1. a-SiO2 with an OH site density of 4.1 sites/nm², reaction O-[C3H9Si]* + Cu(dmap)2 → O-Cu(dmap)* + [C3H9Si]dmap (Cu(dmap)2 = bis(1-dimethylamino-2-propoxo)copper) at a full inhibitor layer of (dimethylamino)trimethylsilane (bound by SiMe3(NMe2) + H* → SiC3H9* + C2H7N; 2.8 per nm²), less one molecule per cell,, in-plane cell area 1.45 nm²: r2SCAN+rVV10 (remark: an unconfirmed saddle; one patch of a glass that a learned potential made; the slab has a lower form) atoms-in-molecules (AIM) charge of the reacting Si atom at the transition state 3.01 e, atoms-in-molecules (AIM) charge of the reacting Cu atom at the transition state 1.12 e
2. a-Al2O3 with an OH site density of 7.2 sites/nm², reaction O-[C3H9Si]* + MoO2(acac)2 → O-MoO(acac)2(O[C3H9Si])* (MoO2(acac)2 = bis(acetylacetonato)dioxomolybdenum) at a full inhibitor layer of (dimethylamino)trimethylsilane (bound by SiMe3(NMe2) + H* → SiC3H9* + C2H7N; 2.7 per nm²), less one molecule per cell,, in-plane cell area 1.11 nm²: r2SCAN+rVV10 (remark: an unconfirmed saddle; one patch of a glass that a learned potential made; the slab has a lower form) atoms-in-molecules (AIM) charge of the reacting Si atom at the transition state 3.03 e, atoms-in-molecules (AIM) charge of the reacting Mo atom at the transition state 2.77 e
3. bare CoSi2(111), ending in a Si-Co-Si trilayer, reaction HfCl4 → HfCl3* + Cl* at a full inhibitor layer of (dimethylamino)trimethylsilane (bound by SiMe3(NMe2) → SiC5H14N* + H*; 2.7 per nm²), 1.10 nm² cell: r2SCAN+rVV10 (remark: a surface atom is drawn up, over an unknown barrier) atoms-in-molecules (AIM) charge of the reacting Si atom at the transition state 0.55 e, atoms-in-molecules (AIM) charge of the reacting Hf atom at the transition state 2.17 e, atoms-in-molecules (AIM) charge of the reacting Cl atom at the transition state -0.57 e
4. Ru(0001) (clean surface), reaction C4H11OSi* → CH2* + C3H9OSi* at a full inhibitor layer of methoxytrimethylsilane (bound by SiMe3(OMe) → SiC4H11O* + ½ H2; 2.5 per nm²), in-plane cell area 1.57 nm²: r2SCAN+rVV10 (remark: an unconfirmed saddle; some of the layer's molecules broke further as it was packed) atoms-in-molecules (AIM) charge of the reacting Si atom at the transition state 2.95 e, atoms-in-molecules (AIM) charge of the reacting C atom at the transition state -1.07 e, atoms-in-molecules (AIM) charge of the reacting O atom at the transition state -1.38 e
5. Cu(110) (clean surface), reaction C5H14NSi* → CH2* + C4H12NSi* at a full inhibitor layer of (dimethylamino)trimethylsilane (bound by SiMe3(NMe2) → SiC5H14N* + ½ H2; 1.9 per nm²), in-plane cell area 1.08 nm²: r2SCAN+rVV10 (remark: the saddle may be that of another motion) atoms-in-molecules (AIM) charge of the reacting Si atom at the transition state 2.12 e, atoms-in-molecules (AIM) charge of the reacting C atom at the transition state -0.56 e, atoms-in-molecules (AIM) charge of the reacting N atom at the transition state -1.39 e
6. bare Mo(110), reaction C8H20NSi* → CH2* + C7H18NSi* at a full inhibitor layer of butyl(dimethylamino)dimethylsilane (bound by SiMe2(nBu)(NMe2) → SiC8H20N* + ½ H2; 2.0 per nm²), 1.54 nm² cell: r2SCAN+rVV10 (remark: an unconfirmed saddle) atoms-in-molecules (AIM) charge of the reacting Si atom at the transition state 2.66 e, atoms-in-molecules (AIM) charge of the reacting C atom at the transition state -1.26 e, atoms-in-molecules (AIM) charge of the reacting N atom at the transition state -1.45 e
7. amorphous Si3N4 with 4.3 NH2 and 4.3 NH per nm², reaction [C7H5O2]* + MoO2Cl2 → Cl* + [C7H5O2]MoO2Cl at a full inhibitor layer of benzoic acid (bound by PhCOOH + NH2* → C7H5O2* + NH3; 4.3 per nm²), less one molecule per cell,, 1.16 nm² cell: r2SCAN+rVV10 (remark: an unconfirmed saddle; one patch of a glass that a learned potential made; the slab has a lower form) atoms-in-molecules (AIM) charge of the reacting Si atom at the transition state 3.11 e, atoms-in-molecules (AIM) charge of the reacting O atom at the transition state -1.24 e, atoms-in-molecules (AIM) charge of the reacting Mo atom at the transition state 2.58 e, atoms-in-molecules (AIM) charge of the reacting Cl atom at the transition state -0.75 e
8. 4H-SiC(0001) with 1 ML of H (one atop each surface Si), reaction Si-H* + Ru(PhEt)(Et-chd) → Si-Ru(Et-chd)(PhEt·H)* (Ru(PhEt)(Et-chd) = (1-ethyl-1,4-cyclohexadiene)(ethylbenzene)ruthenium), in-plane cell area 0.98 nm²: r2SCAN+rVV10 (remark: on the hexagonally stacked one of this polytype's two terraces) atoms-in-molecules (AIM) charge of the reacting Si atom at the transition state 2.17 e, atoms-in-molecules (AIM) charge of the reacting H atom at the transition state -0.03 e, atoms-in-molecules (AIM) charge of the reacting Ru atom at the transition state 0.23 e, atoms-in-molecules (AIM) charge of the reacting C atom at the transition state -0.09 e
9. bare Pt(111), reaction C6H17N2Si* → CH2* + C5H15N2Si* at a full inhibitor layer of bis(dimethylamino)dimethylsilane (bound by SiMe2(NMe2)2 → SiC6H17N2* + ½ H2; 1.2 per nm²), 1.67 nm² cell: r2SCAN+rVV10 atoms-in-molecules (AIM) charge of the reacting Si atom at the transition state 2.81 e, atoms-in-molecules (AIM) charge of the reacting C atom at the transition state -0.70 e
10. W(110) (clean surface), reaction C11H26NSi* → C8H17* + C3H9NSi* at a full inhibitor layer of (dimethylamino)dimethyl(octyl)silane (bound by SiMe2(nOct)(NMe2) → SiC11H26N* + CH3*; 1.3 per nm²), in-plane cell area 1.48 nm²: r2SCAN+rVV10 (remark: an unconfirmed saddle; the saddle may be that of another motion) atoms-in-molecules (AIM) charge of the reacting Si atom at the transition state 1.14 e, atoms-in-molecules (AIM) charge of the reacting C atom at the transition state -0.31 e, atoms-in-molecules (AIM) charge of the reacting N atom at the transition state -1.41 e